First-principles data

## GaN, F-Mn pair (FN–MnGa), charge +1, spin 5/2, about Cs symmetry, nucleus: N with 3 Ga at 1.90 to 1.92 Å and 1 Mn at 2.03 Å, 2.03 Å from the atom with the most spin
PBEsol on HSE06 geometries results
isotropic ¹⁴N hyperfine coupling a: 0.78 MHz
axial ¹⁴N hyperfine coupling b (A∥ = a + 2b): 0.36 MHz
quadrupole coupling eQVzz/h of ¹⁴N: -1.20 MHz
net spin on the atom (in its Voronoi cell): 0.093 electrons

## β-Si₃N₄(0001) with a NH₂ coverage of 6.0 nm⁻² and a NH coverage of 6.0 nm⁻², etch step (*N)2Si(OH)2 + H2O(g) + NH3(g) → (*N)Si(OH)3 + *NH + NH3(g) (H2O breaking the Si-N back bond, with NH3 as the proton's relay; once the site has reacted with 1 H2O; the site also has a dative bond to *NH2), 1.50 nm² cell
rev-vdW-DF2//r2SCAN+rVV10 results
remark: r2SCAN+rVV10 missed its lab check on barriers; a barrierless path may exist; a higher saddle may lie on the way; a lower path may exist; other bonds change too; the saddle covers only a later part of the step
activation barrier (from the adsorbed state): 2.57 eV
transition-state energy (relative to the separated reactants): 1.66 eV

## Ru2Si (Pnma), free-standing 0.61 nm diameter [010] nanowire, 9 atoms per repeat, as Ru6Si3
r2SCAN results
remark: not checked against measurements; magnetic here, unlike the bulk, perhaps spuriously
excess energy over the bulk crystal (0 K): 1.425 eV/atom
excess energy per nominal surface area (0 K): 2.67 J/m²

## H diffusion in bulk Rh
RPBE+D4 results
remark: the same calculation in r2SCAN missed its lab check
migration barrier of the interstitial H: 0.50 eV

## a C dangling bond (backed by three Si, a C adatom over a second-layer C) near the interface of nitrided SiO2 on the polar faces of 4H-SiC, 0.5 Å into the amorphous SiO2 from interface 1, the Si face, (0001), of 4H-SiC against nitrided SiO2, total charge 0, reaction: C-H → bare C + H in a nearby bond
RPBE results
remark: one path at one site in one model; the same calculation in HSE06 missed its lab check
reaction energy (final less initial state): 4.66 eV

## Mo₃Si (#223), Cl interstitial (Clᵢ), under 1 bar of Cl2, if no compound forms
PBEsol on rescaled r2SCAN geometries results
remark: not checked against measurements
log10 of the solubility in Cl atoms per host atom (100 °C): -101.9
log10 of the solubility in Cl atoms per host atom (400 °C): -58.5
log10 of the solubility in Cl atoms per host atom (800 °C): -38.3

## H-terminated Ge(100)-(2×1) (one H per dimer atom), ordered monolayer of the alkene C8H7F9 (Ge-H* + R-CH=CH2 → Ge-CH2CH2R*, R = 1H,1H,2H,2H-perfluorohexyl), 3.13 molecules per nm², 2 per cell
r2SCAN+rVV10 on rev-vdW-DF2 geometries results
remark: not checked against measurements
reaction energy per molecule (from the uncoated surface and the gas, negative if favourable): -1.95 eV

## Cl diffusion along the (11-22)[1-100] symmetric tilt grain boundary in hcp Ru
r2SCAN results
remark: this method missed its lab check
migration barrier of the pair of substitutional Cl and a vacancy on Ru sites (along [1-100]): 2.94 eV
migration barrier of the pair of substitutional Cl and a vacancy on Ru sites (along [11-2-3]): 2.22 eV
migration barrier of the Cl interstitial or interstitialcy (along [1-100]): 2.08 eV
migration barrier of the Cl interstitial or interstitialcy (along [11-2-3]): 1.39 eV

## m-HfO₂(010) between Mo(110) electrodes, O atom (bonded to 1 Al at 1.93 Å, 2 Hf at 2.10 to 2.16 Å and 1 Mo at 2.33 Å; bonded to the added Al; 1.6 Å into the monoclinic HfO2(010) from the electrode's outer plane) at Al on Mo's site (in the electrode's outer plane) in a stack
LAK ΔSCF on r2SCAN geometries results
remark: atoms' shifts narrowly missed their lab check; one small model of the interface; the oxide's binding energies are probably too high
core-level O 1s binding energy (from the Fermi level, calibrated to one measured line): 530.85 eV

## Au_6 cluster on the clean RuO₂(110) surface, lowest form found, unreacted with the surface
RPBE results
remark: the same calculation in r2SCAN+rVV10 missed its lab check; the slab's magnetism may be an artefact
binding energy per atom against isolated adatoms (positive if bound): 0.79 eV
energy to detach one atom as an isolated adatom: 1.10 eV
energy per atom relative to the bulk metal: 0.52 eV
binding energy per atom against free atoms (positive if bound): 1.93 eV
energy to split into adsorbed clusters of 4 and 2 atoms: 0.90 eV
energy to split into adsorbed clusters of 3 and 3 atoms: 0.11 eV

## a-Ga-Zn-O (cation ratio Ga:Zn = 1:5), Zn atom (bonded to 4 O; 2.85 Å from the defect) at an O vacancy holding two H (charge 0; as two H on metals; the missing O was bonded to 4 Zn; nearest metals Zn at 2.0 Å, Zn at 2.1 Å, Zn at 2.4 Å, Zn at 2.8 Å and Zn at 2.9 Å)
HSE06 on r2SCAN geometries results
remark: such values missed their lab check; a learned potential made the glass; includes a lasting rearrangement of the glass
quadrupole coupling C_Q of ⁶⁷Zn: -22.2 MHz

## P63mc GaN containing 2.7×10²¹ cm⁻³ of Ti_Ga substitutional defects (6.25% of Ga sites), periodic array of neutral dopants, at the undoped r2SCAN lattice, site symmetry m, no spin-orbit coupling
TASK on r2SCAN geometries results
remark: not checked against measurements; another form is close in energy, and other methods may prefer it; dopant states pin the Fermi level, so the carrier count is an estimate
Fermi level above the conduction band edge (undoped host with as many electrons in rigid bands): 0.462 eV
density of states at the Fermi level (undoped host with as many electrons in rigid bands): 6.2e+20 per eV per cm³